Computed values

Within scalar-relativistic LDA, an isolated pair of neutral Kr and Zr atoms (lowest electronic state found, classical scattering by the repulsive part of the potential, by centre-of-mass energy) (remark: not checked against measurements) is found to have a cross section for momentum transfer at an energy of 100 eV of 4.98 Å², a cross section for momentum transfer at an energy of 300 eV of 3.02 Å², a cross section for momentum transfer at an energy of 1000 eV of 1.57 Å² and a cross section for momentum transfer at an energy of 3000 eV of 0.825 Å².
CClBr⁺ formation from gaseous CClBrI⁺ by neutral loss of I was studied in ωB97M-V//ωB97X-D3(BJ) (remark: not checked against measurements), where its dissociation energy D_0 equals 2.81 eV.
Within r2SCAN on r2SCAN+rVV10 geometries, a surface Ni atom (bonded to 6 Si, and to Co of the adsorbate; 1.4 Å below the adsorbate-free surface's top heavy atom) beside intact adsorbed CoCp(CO)2 on clean NiSi(010) surface (indexed in Pnma with b as the shortest axis) (at a coverage of 0.89/nm²) (remark: the thin slab distorts; the surface is metastable, as it has a lower form; partly dissociated, with a bond stretched by over 18%; a bond of the surface opens) is found to have a ground-state q_Bader(Ni) of -0.48 e and a Q_Bader of Ni (final state, incl. core-hole charge) of -0.09 e.
One H2 molecule in amorphous SiO₂ with one OH group per six Si atoms (Si₃₆O₇₅H₆ model) (permeation bottleneck of one glass cell, within a ring comprising 9 silicon and 9 oxygen atoms, nearest atom of the undisturbed matrix 1.75 Å from the centre, shortest contact 2.06 Å, H to H) was studied in r2SCAN on r2SCAN+rVV10 geometries (remark: not checked against measurements; the glass is a bond-switching model), where its energy barrier for permeation from the gas phase to the highest saddle point on the most favourable path through the glass equals 0.39 eV and its diffusion barrier (highest point on the lowest-barrier path through the glass, relative to the lowest-energy site) equals 0.45 eV.
The reaction SiHCl3(g) → SiCl3* + H* (dissociative adsorption) at the two atoms of one dimer (bare Si and bare Si) on (2×1)-reconstructed Si(001) slab with the remaining surface sites capped by Cl atoms (lateral cell size 2.36 nm²) was studied in r2SCAN+rVV10, where its length of the new Si-Si bond in the product equals 2.35 Å and its length of the newly formed H–Si bond in the product equals 1.49 Å.
Within r2SCAN ΔSCF, a Ga atom (neighbours O at 1.89, 1.90, 1.91, 1.96 and 2.12 Å; nearest metal Zn at 2.83 Å) in non-crystalline Ga-Zn oxide of metal composition Ga:Zn = 1:2 (non-defective cell, melt-quench realization 1) (remark: not checked against measurements; a learned potential made the glass) is found to have a Ga 2p core-level shift (CLS) from the mean Ga binding energy in the pristine film of 0.12 eV.
Within scalar-relativistic CCSD(T), the Cl + Xe system (two neutral atoms in free space) (lowest electronic state obtained, classical binary collision, repulsive part of the potential only, energy in the centre-of-mass frame) (remark: not checked against measurements) is found to have a cross section for momentum transfer at an energy of 100 eV of 4.91 Å², a cross section for momentum transfer at an energy of 300 eV of 2.90 Å² and a cross section for momentum transfer at an energy of 1000 eV of 1.42 Å².
H₂/Mo(110) was studied in detailed balance with unit sticking on RPBE//rev-vdW-DF2 (remark: the same calculation in rev-vdW-DF2 missed its lab check on binding energies), where its base-10 logarithm of the desorption rate constant in s⁻¹ at 200 °C equals 12.6, its base-10 logarithm of the desorption rate constant in s⁻¹ at 300 °C equals 12.9 and its base-10 logarithm of the desorption rate constant in s⁻¹ at 400 °C equals 13.0.